Simulation summary

compound	symmetry	case	method	result	expt.
Bi2Sb2S3Te3	Cm	-	PET-OMat-S+D3(BJ) (machine-learned potential)	E_form -0.27 eV/atom	-
Ta2O5	Pmmn	-	DFT-PBE	density 7.399 g/cm^3; mean nearest-neighbour (NN) spacing 1.923 Å; unit cell dimension a 3.870 Å; b-axis length 13.13 Å; lattice parameter c 3.905 Å; minimum nearest-neighbour distance for Ta 1.885 Å	Ta2O5 (phase not stated): density 8.2 g/cm³ (given as specific gravity)
Ta5VC2N4	#8	-	DFT-PBE	density 12.46 g/cm^3; mean nearest-neighbour (NN) spacing 2.055 Å; unit cell dimension a 10.43 Å; b-axis length 5.835 Å; lattice parameter c 5.215 Å; β angle of the conventional unit cell 119.5 degrees	-
In2PAs	#115	+0.75% biaxial strain in the (001) plane	GFN1-xTB (tight binding)	strain energy 0.575 meV per atom; direction-averaged in-plane stress σ_ip (positive for tension) 0.453 GPa	-